{"compound": "rhombohedral PtAgSr₆", "space_group": "R3̄", "method": "SG4", "theoretical band gap [eV]": 0.0}
{"compound": "(110) tetragonal AlCo₂Ta₂Sb surface", "space_group": "I4̄2d", "system": "4.1 Å film", "method": "DFT-PBEsol", "γ_surf [J/m²]": 2.4}
{"compound": "VHfTaC3", "space_group": "I4mm", "method": "SevenNet-l3i5 (machine-learned potential)", "E_f [eV atom⁻¹]": -0.6}
{"compound": "monoclinic InBiS₃", "space_group": "Cm", "method": "rVV10", "bulk modulus B0 [GPa]": 39}
{"compound": "(100) orthorhombic VNb₂ZrN₄ surface", "space_group": "Imm2", "system": "4.5 Å film", "method": "hybrid DFT (HSE06)", "theoretical band gap [eV]": 0.0}
{"compound": "(101̄0) trigonal In₂AuNi surface", "space_group": "P3̄m1", "system": "10.8 Å film", "method": "hybrid DFT (HSE06)", "DOS within ~0.2 eV of EF [states/eV per atom]": 0.377}
{"compound": "(001) tetragonal Pt₈Nb surface", "space_group": "I4/mmm", "system": "7.8 Å film", "method": "DFT-PBEsol", "γ_surf [J/m²]": 2.5}
{"compound": "CaCu2Zn3", "space_group": "P6/mmm", "method": "hybrid DFT (HSE06)", "DOS within ~0.4 eV of EF [states/eV per atom]": 0.364}
{"compound": "trigonal Ni₃RhSe₈", "space_group": "P3̄m1", "system": "neutral Se_Ni center, 36-atom cell, from the pure elements", "method": "rVV10", "formation enthalpy [eV]": 1.5}
{"compound": "hexagonal GaCuTi₄N₂", "space_group": "P6̄m2", "system": "Mn_Cu center, 1 in 4", "method": "GAM", "energy of substitution [eV]": -0.3}
{"compound": "Ga3Al2B3P8", "space_group": "P222", "system": "Si substituting for Ga (site 2 of 2), 1 in 6", "method": "hybrid DFT (HSE06)", "theoretical largest energy gap near the Fermi level [eV]": 1.283, "theoretical gap between the highest occupied and lowest unoccupied levels [eV]": 0.000}
{"compound": "Rh2Co3Ni", "space_group": "P3m1", "method": "DFT (r2SCAN)", "theoretical band gap [eV]": 0.0}